- gas-phase reaction SiCl2(PH3) → SiCl2 + PH3: PBE0-D3(BJ) reactant Si-P distance to the leaving group 2.457 Å, sum of Wiberg-Mayer bond orders to the leaving ligand 0.67, k$_{rel}$ (relaxed force constant) of the bond undergoing dissociation 51 N/m, Bader charge of the leaving ligand in the reactant 0.11 e, ΔE$_{elec}$ for dissociation into unrelaxed fragments 72 kJ/mol
- gas-phase reaction SiF4(PH3) → SiF4 + PH3: PBE0-D3(BJ) (remark: a ligand is only loosely held) reactant Si-P distance to the leaving group 3.681 Å, sum of Wiberg-Mayer bond orders to the leaving ligand 0.04, Bader charge of the leaving ligand in the reactant 0.03 e, ΔE$_{elec}$ for dissociation into unrelaxed fragments 10 kJ/mol